Sc5Te6 in C2/m, (131) surface by r2SCAN+rVV10 -> specific surface energy 0.5 J/m²
N3O2Zr8(221) surface in C2/m by r2SCAN -> specific surface energy 1.5 J/m²
GeSnTe2 in Pm, Zn_i defect by the study of a defect (r2SCAN+rVV10, against HSE06's band edges) -> defect formation enthalpy at mid-gap E_F under the growth conditions most favourable to the defect 1.77 eV, midgap interstitial formation energy E_form relative to the elemental phase 0.84 eV
CaLi2O4Ti in I-42m by r2SCAN -> B_0 86 GPa
HgS3Zn2 in Cc by the study of doping limits (r2SCAN+rVV10, against HSE06's band edges) -> n-type doping limit below the conduction band minimum 0.13 eV, p-type doping limit above the VBM -0.12 eV
In2Se3 in P-3m1 by r2SCAN+rVV10 -> modulus of rigidity 18 GPa, Young's modulus 46 GPa
TiAs in P63/mmc, (10-10) surface by r2SCAN+rVV10 -> work function 4.4 eV
Mn5Co3 in Cmmm, double counting: fixed, kelvin: 600 by r2SCAN+DMFT at 600 K with a fixed double counting, paramagnetic -> DMFT gap in the paramagnetic phase 0.0 eV
Ga2O6Sr3 in P1 by r2SCAN -> formation energy -2.6 eV per atom
Ag12In11PdSe36Zn12 in Cm by r2SCAN+rVV10 -> total magnetic moment per atom 0.0 μB per atom
InMg2(30-32) surface in P-62m by r2SCAN -> work function 3.8 eV
Sc5Ge3N in P63/mcm, neutral N vacancy by r2SCAN -> change in total cell magnetization due to one vacancy 0.96 Bohr magnetons